First-principles data

According to r2SCAN+U and HSE06, orthorhombic Fe2TiO5 [Cmcm, orthorhombic] has a strongest infrared line of 464 cm-1, a strongest infrared line's intensity of 3039 km/mol, a total infrared intensity of 10801 km/mol and a highest polar longitudinal frequency of 848 cm-1.
According to r2SCAN, monoclinic P2Te2O9 [Cc, monoclinic] has a strongest infrared line of 960 cm-1, a strongest infrared line's intensity of 1674 km/mol, a total infrared intensity of 15499 km/mol and a highest polar longitudinal frequency of 1138 cm-1.
According to r2SCAN+rVV10 and r2SCAN, Pb3O2Br2 [Pnma] has a strongest infrared line of 354 cm-1, a strongest infrared line's intensity of 1130 km/mol, a total infrared intensity of 3549 km/mol and a highest polar longitudinal frequency of 496 cm-1.
At the r2SCAN+U and HSE06 level, LTO Nd2NiO4 shows a strongest infrared line of 269 cm-1, a strongest infrared line's intensity of 1620 km/mol, a total infrared intensity of 5373 km/mol and a highest polar longitudinal frequency of 706 cm-1.
At the r2SCAN level, Y3ONSe2 [C2/m] shows a strongest infrared line of 359 cm-1, a strongest infrared line's intensity of 1447 km/mol, a total infrared intensity of 5958 km/mol and a highest polar longitudinal frequency of 674 cm-1.
At the r2SCAN level, Sr3Sc4O9 [R3] shows a strongest infrared line of 300 cm-1, a strongest infrared line's intensity of 3493 km/mol, a total infrared intensity of 15474 km/mol and a highest polar longitudinal frequency of 732 cm-1.
At the r2SCAN+rVV10 and r2SCAN level, monoclinic Al4(P2S6)3 [C2, monoclinic] shows a strongest infrared line of 283 cm-1, a strongest infrared line's intensity of 1224 km/mol, a total infrared intensity of 11474 km/mol and a highest polar longitudinal frequency of 638 cm-1.
At the r2SCAN+U and HSE06 level, monoclinic NaCrSi2O6 [C2/c, monoclinic] shows a strongest infrared line of 880 cm-1, a strongest infrared line's intensity of 1501 km/mol, a total infrared intensity of 7956 km/mol and a highest polar longitudinal frequency of 1175 cm-1.
At the r2SCAN level, monoclinic CsYP2O7 [P21/c, monoclinic] shows a strongest infrared line of 1127 cm-1, a strongest infrared line's intensity of 1375 km/mol, a total infrared intensity of 8198 km/mol and a highest polar longitudinal frequency of 1228 cm-1.
According to r2SCAN+U and PBEsol+U, LiCaNiF6 [P-31c] has a strongest infrared line of 400 cm-1, a strongest infrared line's intensity of 693 km/mol, a total infrared intensity of 2715 km/mol and a highest polar longitudinal frequency of 587 cm-1.
According to r2SCAN+rVV10 and r2SCAN, Ba2ScInS5 [Cmc21] has a strongest infrared line of 214 cm-1, a strongest infrared line's intensity of 577 km/mol, a total infrared intensity of 3939 km/mol and a highest polar longitudinal frequency of 364 cm-1.
According to r2SCAN, orthorhombic CaAl2S4 [Cccm, orthorhombic] has a strongest infrared line of 395 cm-1, a strongest infrared line's intensity of 877 km/mol, a total infrared intensity of 3248 km/mol and a highest polar longitudinal frequency of 523 cm-1.
At the r2SCAN level, tetragonal HgBeS2 [I-42d, tetragonal] shows a strongest infrared line of 517 cm-1, a strongest infrared line's intensity of 1084 km/mol, a total infrared intensity of 2070 km/mol and a highest polar longitudinal frequency of 567 cm-1.
At the r2SCAN level, rhombohedral Sr6YSc(BO3)6 [R-3, rhombohedral] shows a strongest infrared line of 1195 cm-1, a strongest infrared line's intensity of 7388 km/mol, a total infrared intensity of 24876 km/mol and a highest polar longitudinal frequency of 1355 cm-1.
At the r2SCAN level, monoclinic InGaF4 [C2/c, monoclinic] shows a strongest infrared line of 519 cm-1, a strongest infrared line's intensity of 350 km/mol, a total infrared intensity of 1826 km/mol and a highest polar longitudinal frequency of 597 cm-1.
According to r2SCAN, cubic Li3Bi [Fm-3m, cubic] has a strongest infrared line of 155 cm-1, a strongest infrared line's intensity of 1528 km/mol, a total infrared intensity of 1561 km/mol and a highest polar longitudinal frequency of 317 cm-1.
At the r2SCAN+rVV10 and r2SCAN level, tetragonal CuAlBr4 [P-42c, tetragonal] shows a strongest infrared line of 378 cm-1, a strongest infrared line's intensity of 385 km/mol, a total infrared intensity of 896 km/mol and a highest polar longitudinal frequency of 414 cm-1.
At the r2SCAN level, monoclinic In7GaO12 [C2/c, monoclinic] shows a strongest infrared line of 368 cm-1, a strongest infrared line's intensity of 1879 km/mol, a total infrared intensity of 12860 km/mol and a highest polar longitudinal frequency of 629 cm-1.
At the r2SCAN level, rhombohedral K4Ru(NO2)6 [R-3, rhombohedral] shows a strongest infrared line of 1343 cm-1, a strongest infrared line's intensity of 3713 km/mol, a total infrared intensity of 9636 km/mol and a highest polar longitudinal frequency of 1389 cm-1.
At the r2SCAN+rVV10 and r2SCAN level, rhombohedral TlDyS2 [R-3m, rhombohedral] shows a strongest infrared line of 178 cm-1, a strongest infrared line's intensity of 1267 km/mol, a total infrared intensity of 1941 km/mol and a highest polar longitudinal frequency of 291 cm-1.
According to r2SCAN+rVV10 and r2SCAN, orthorhombic Cs2PdSb2 [Cmcm, orthorhombic] has a strongest infrared line of 130 cm-1, a strongest infrared line's intensity of 32.7 km/mol, a total infrared intensity of 214 km/mol and a highest polar longitudinal frequency of 228 cm-1.
At the r2SCAN level, KZr2(AsO4)3 [R-3c] shows a strongest infrared line of 817 cm-1, a strongest infrared line's intensity of 7450 km/mol, a total infrared intensity of 18095 km/mol and a highest polar longitudinal frequency of 1020 cm-1.
At the r2SCAN level, orthorhombic Sr4NF5 [Immm, orthorhombic] shows a strongest infrared line of 199 cm-1, a strongest infrared line's intensity of 620 km/mol, a total infrared intensity of 3578 km/mol and a highest polar longitudinal frequency of 473 cm-1.
At the r2SCAN level, Zn4B6O13 [I-43m] shows a strongest infrared line of 906 cm-1, a strongest infrared line's intensity of 12356 km/mol, a total infrared intensity of 19635 km/mol and a highest polar longitudinal frequency of 1180 cm-1.
According to r2SCAN+U+rVV10 and HSE06, VCl3 [P-1] has a strongest infrared line of 277 cm-1, a strongest infrared line's intensity of 296 km/mol, a total infrared intensity of 893 km/mol and a highest polar longitudinal frequency of 403 cm-1.
According to r2SCAN+U and HSE06, olivine-type CaCoGeO4 has a strongest infrared line of 348 cm-1, a strongest infrared line's intensity of 649 km/mol, a total infrared intensity of 3651 km/mol and a highest polar longitudinal frequency of 813 cm-1.
At the r2SCAN+rVV10 and r2SCAN level, tetragonal Sr4As2O [I4/mmm, tetragonal] shows a strongest infrared line of 367 cm-1, a strongest infrared line's intensity of 1301 km/mol, a total infrared intensity of 3233 km/mol and a highest polar longitudinal frequency of 404 cm-1.
At the r2SCAN level, monoclinic Cu2CdGeSe3S [Cm, monoclinic] shows a strongest infrared line of 337 cm-1, a strongest infrared line's intensity of 293 km/mol, a total infrared intensity of 1300 km/mol and a highest polar longitudinal frequency of 349 cm-1.
According to r2SCAN, tetragonal CaCrO4 [I41/amd, tetragonal] has a strongest infrared line of 904 cm-1, a strongest infrared line's intensity of 1850 km/mol, a total infrared intensity of 3742 km/mol and a highest polar longitudinal frequency of 1025 cm-1.
According to r2SCAN, orthorhombic Sr2InGaO5 [Cmc21, orthorhombic] has a strongest infrared line of 380 cm-1, a strongest infrared line's intensity of 902 km/mol, a total infrared intensity of 5523 km/mol and a highest polar longitudinal frequency of 668 cm-1.
Measurements on CuBr (F-43m) find a zone-centre LO phonon of 164 cm⁻¹ (from phonon structure interval of free-exciton excitation spectrum, low temperature, luminescence excitation spectrum). At the r2SCAN level, zinc-blende CuBr shows a strongest infrared line of 132 cm-1, a strongest infrared line's intensity of 103 km/mol, a total infrared intensity of 103 km/mol and a highest polar longitudinal frequency of 158 cm-1.
According to r2SCAN+rVV10 and r2SCAN, hexagonal In4Se3S [P63mc, hexagonal] has a strongest infrared line of 245 cm-1, a strongest infrared line's intensity of 502 km/mol, a total infrared intensity of 1346 km/mol and a highest polar longitudinal frequency of 270 cm-1.